A C atom (bonded to 3 H and In; one of 2 alike) of intact adsorbed InMe3 on a-Al₂O₃ with F coverage of 7.2 nm⁻² (coverage 0.90 per nm²) was studied in PBEsol ΔSCF on r²SCAN+rVV10 geometries (remark: not checked against measurements; one small patch, and a learned potential made the glass; the surface is metastable, as it has a lower form; at best metastable, as a reacted form is lower; a bond of the surface opens), where its core-level C 1s binding-energy shift (relative to C bonded to 3 H and In in gaseous InMe3) equals 1.23 eV. Within HSE06 ΔSCF on r²SCAN+rVV10 geometries, a C atom (bonded to 3 F and C; C-F 1.33 to 1.39 Å, C-C 1.51 Å) of intact adsorbed hexafluoroacetylacetone (enol) on bare amorphous InGaZnO4 (coverage 0.86 per nm²) (remark: not checked against measurements; one small patch, and a learned potential made the glass; at best metastable, as a reacted form is lower; a bond of the surface opens) is found to have a core-level C 1s binding-energy shift (relative to C bonded to 3 F and C in gaseous Hhfac, 1.32, 1.34, 1.35 and 1.54 Å from its heavy neighbours) of -0.51 eV. Within HSE06 ΔSCF on r²SCAN+rVV10 geometries, a C atom (in CH2; bonded to 2 H, and to O and Si of the surface) of reacted CH2 (turned into CH3O (with OH from the slab, on Si)) on α-SiO₂(0001) (quartz) with 9.7 geminal Si–OH groups per nm² (coverage 0.70 per nm²) (remark: not checked against measurements; other products may be lower) is found to have a core-level C 1s binding-energy shift (relative to C bonded to 4 H in gaseous CH4) of 0.90 eV. A C atom (bonded to H and 2 C, and to Ru of the surface; C-C 1.42 to 1.51 Å, C-surface Ru 2.17 Å) of intact adsorbed thiophene on Ru(0001) slab with an ordered (2×2) overlayer of O adatoms in threefold hcp positions (¼ monolayer) (coverage 0.99 per nm²) was studied in r²SCAN ΔSCF on r²SCAN+rVV10 geometries (remark: not checked against measurements; partly dissociated, with a bond stretched by over 18%; a bond of the surface opens), where its core-level C 1s binding-energy shift (relative to C bonded to H and 2 C in gaseous thiophene, after adding the adsorbate-free surface's work function) equals -1.40 eV, its initial-state part of the C 1s shift (relative to C bonded to H and 2 C in gaseous thiophene, after adding the adsorbate-free surface's work function) equals 1.56 eV and its final-state (screening) part of the C 1s shift (relative to C bonded to H and 2 C in gaseous thiophene, after adding the adsorbate-free surface's work function) equals -2.96 eV. Within PBEsol ΔSCF on r²SCAN+rVV10 geometries, a C atom (in C2H6N; bonded to 3 H and N; one of 2 alike) of reacted Sn(NMe2)4 (split into C6H18N3Sn (on Ir) and C2H6N (on Ir)) on clean Ir(111) (coverage 0.98 per nm²) (remark: not checked against measurements; other products may be lower) is found to have a core-level C 1s binding-energy shift (relative to C bonded to 3 H and N in gaseous Sn(NMe2)4, after adding the adsorbate-free surface's work function) of -0.32 eV. Within HSE06 ΔSCF on r²SCAN geometries, the B–C complex (B_{Al}–C_{N}) in wurtzite AlN (charge -1, atom: C with 1 B at 1.63 Å and 3 Al at 1.94 to 1.95 Å, part of the defect) (remark: such values missed their lab check) is found to have a core-level C 1s binding-energy shift (relative to C on N's site at charge -1) of 0.49 eV. Within r²SCAN ΔSCF on r²SCAN+rVV10 geometries, a C atom (in C5H7O2; bonded to H and 2 C) of reacted acetylacetone (enol) (split into C5H7O2 (on Zr) and H (on O)) on clean (-111)-oriented monoclinic ZrO₂ surface (coverage 0.75 per nm²) (remark: not checked against measurements; other products may be lower) is found to have a core-level C 1s binding-energy shift (relative to C bonded to H and 2 C in gaseous Hacac) of -0.76 eV, an initial-state part of the C 1s shift (relative to C bonded to H and 2 C in gaseous Hacac) of 0.55 eV and a final-state (screening) part of the C 1s shift (relative to C bonded to H and 2 C in gaseous Hacac) of -1.31 eV. A C atom (bonded to 1 C at 1.64 Å and 3 Si at 1.92 to 1.94 Å; 2.1 Å from the defect's centre; 1.3 Å into the 4H-SiC from the interface at the Si face (0001) of 4H-SiC) at a C dangling bond (backed by three C, a C on a Si site of the top layer) with added Cl (charge 0; at the interface at the Si face (0001) of 4H-SiC) in a stack of 4H-SiC/SiO₂ heterostructure formed on the polar faces (model no. 4) was studied in HSE06 ΔSCF (remark: atoms' shifts narrowly missed their lab check; one small model of the interface), where its core-level C 1s binding-energy shift (relative to the same atom without the defect) equals 0.17 eV. Within RPBE ΔSCF on r²SCAN+rVV10 geometries, a C atom (bonded to 3 H and C; one of 2 alike) of intact adsorbed tricarbonyl(2,3-dimethylbutadiene)ruthenium on clean Mo(110) (coverage 0.89 per nm²) (remark: not checked against measurements; at best metastable, as a reacted form is lower; a charge-transfer final state, so the main line may lie higher) is found to have a core-level C 1s binding-energy shift (relative to C bonded to 3 H and C in gaseous Ru(dmbd)(CO)3, after adding the adsorbate-free surface's work function) of -1.26 eV. A C atom (in C5H2F6O2; bonded to 3 F and C; one of 2 alike) of reacted hexafluoroacetylacetone (enol) (inserted into a surface Si-Si bond) on Si(100)-(2×1) slab with one OH at the same end of every dimer in a row and one H at the opposite end (coverage 0.85 per nm²) was studied in r²SCAN ΔSCF on r²SCAN+rVV10 geometries (remark: not checked against measurements; other products may be lower; less sure, as electrons probably drifted into a level that the hole pulls down), where its core-level C 1s binding-energy shift (relative to C bonded to 3 F and C in gaseous Hhfac, 1.34, 1.34, 1.34 and 1.52 Å from its heavy neighbours) equals -2.76 eV and its final-state (screening) part of the C 1s shift (relative to C bonded to 3 F and C in gaseous Hhfac, 1.34, 1.34, 1.34 and 1.52 Å from its heavy neighbours) equals -1.81 eV. A C atom (bonded to 3 H and N; one of 6 alike) of intact adsorbed Al(NMe2)3 on pristine RuAl (110) facet (coverage 1.00 per nm²) was studied in PBEsol ΔSCF on r²SCAN+rVV10 geometries (remark: not checked against measurements), where its core-level C 1s binding-energy shift (relative to C bonded to 3 H and N in gaseous Al(NMe2)3, after adding the adsorbate-free surface's work function) equals -0.80 eV. A C atom (bonded to O and Co, and to Cu of the surface; one of 2 alike) of intact adsorbed CoCp(CO)2 on clean Cu(111) (coverage 1.14 per nm²) was studied in r²SCAN ΔSCF on r²SCAN+rVV10 geometries (remark: not checked against measurements), where its core-level C 1s binding-energy shift (relative to C bonded to O and Co in gaseous CoCp(CO)2, after adding the adsorbate-free surface's work function) equals -2.05 eV, its initial-state part of the C 1s shift (relative to C bonded to O and Co in gaseous CoCp(CO)2, after adding the adsorbate-free surface's work function) equals 1.12 eV and its final-state (screening) part of the C 1s shift (relative to C bonded to O and Co in gaseous CoCp(CO)2, after adding the adsorbate-free surface's work function) equals -3.17 eV. A C atom (in C4H8O; bonded to 2 H and 2 C; one of 2 alike) of reacted butanal (turned into C4H10NO (with NH2 from the slab, on Si)) on (0001) face of beta-Si₃N₄ bearing 6.0 NH₂ and 6.0 NH species per square nanometre (coverage 0.67 per nm²) was studied in r²SCAN ΔSCF on r²SCAN+rVV10 geometries (remark: not checked against measurements; other products may be lower), where its core-level C 1s binding-energy shift (relative to C bonded to 2 H and 2 C in gaseous butanal, 1.52 and 1.52 Å from its heavy neighbours) equals -1.58 eV, its initial-state part of the C 1s shift (relative to C bonded to 2 H and 2 C in gaseous butanal, 1.52 and 1.52 Å from its heavy neighbours) equals -0.47 eV and its final-state (screening) part of the C 1s shift (relative to C bonded to 2 H and 2 C in gaseous butanal, 1.52 and 1.52 Å from its heavy neighbours) equals -1.11 eV. Within PBEsol ΔSCF on r²SCAN+rVV10 geometries, a C atom (in C2H3O2; bonded to 3 H and C) of reacted acetic acid (split into C2H3O2 (on La) and H (on O)) on pristine hexagonal La₂O₃(0001) (coverage 0.83 per nm²) (remark: not checked against measurements; other products may be lower; a little less sure, as it converged slowly) is found to have a core-level C 1s binding-energy shift (relative to C bonded to 3 H and C in gaseous AcOH) of -1.49 eV. A C atom (in C2H5S; bonded to 2 H, C and S) of reacted EtSH (split into C2H5S (on Si) and H (on Si)) on bare NiSi(010), in the setting Pnma, whose b is the shortest axis (coverage 0.89 per nm²) was studied in r²SCAN ΔSCF on r²SCAN+rVV10 geometries (remark: not checked against measurements; the thin slab distorts; the surface is metastable, as it has a lower form; other products may be lower), where its core-level C 1s binding-energy shift (relative to C bonded to 2 H, C and S in gaseous EtSH, after adding the adsorbate-free surface's work function) equals -1.81 eV, its initial-state part of the C 1s shift (relative to C bonded to 2 H, C and S in gaseous EtSH, after adding the adsorbate-free surface's work function) equals 1.01 eV and its final-state (screening) part of the C 1s shift (relative to C bonded to 2 H, C and S in gaseous EtSH, after adding the adsorbate-free surface's work function) equals -2.82 eV. A C atom (bonded to 2 H, N and C; one of 4 alike) of intact adsorbed Zr(NEtMe)4 on CoSi₂(111) (bare, Si-Co-Si termination) (coverage 0.91 per nm²) was studied in PBEsol ΔSCF on r²SCAN+rVV10 geometries (remark: not checked against measurements), where its core-level C 1s binding-energy shift (relative to C bonded to 2 H, N and C in gaseous Zr(NEtMe)4, after adding the adsorbate-free surface's work function) equals 0.11 eV.